Computed values

V_O–H complex near the Si(001)/HfO<sub>2</sub> interface, 2.7 Å into the amorphous HfO<sub>2</sub> from interface 1, the upper (001) face of silicon against HfO<sub>2</sub> by HISS (remark: one site in one model; the passivant doesn't stay bonded at the defect; a nearby site is lower; a lower state of another sort isn't counted; includes a wider rearrangement of the stack; its depth differs with its charge; the same calculation in HSE06 missed its lab check) => energy of the +3/+1 charge transition level above the valence-band maximum of silicon 0.63 eV
Si monovacancy near the interface between Si<sub>3</sub>N<sub>4</sub> and Si(001), 9.3 Å into the Si from interface 1, Si coordination 4 by HSE06 (remark: one site in one model; a nearby site is lower; a lower state of another sort isn't counted; this method missed its lab check) => energy of the +1/0 charge transition level above the valence-band maximum of silicon 0.26 eV, separation of the Si conduction-band bottom from the +1/0 charge-state transition level, E<sub>CBM</sub> − ε 0.86 eV, E(+1/0) − E<sub>V</sub>, with E<sub>V</sub> of amorphous Si<sub>3</sub>N<sub>4</sub> 1.84 eV, thermodynamic transition level (+1/0), energy below the conduction band minimum of amorphous Si<sub>3</sub>N<sub>4</sub> 2.61 eV
N on Si's site near the interface of SiO2 on Si(001) (model 3), 0.8 Å into the amorphous SiO2 from interface 1 by HISS (remark: one site in one model; includes a wider rearrangement of the stack; its rebonding leaves an atom further out short of a bond; the same calculation in HSE06 missed its lab check) => energy of the +1/0 charge transition level above the valence-band maximum of silicon 0.51 eV, energy of the 0/-1 charge transition level above the valence-band maximum of silicon 1.25 eV
Si vacancy decorated with 2 H atoms near the interface of Si<sub>2</sub>N<sub>2</sub>O on Si(001), located in Si, interface 1 at a distance of 3.5 Å by HISS (remark: one site in one model; one charge is only metastable; the same calculation in HSE06 missed its lab check) => energy of the -1/-2 charge transition level above the valence-band maximum of silicon 1.67 eV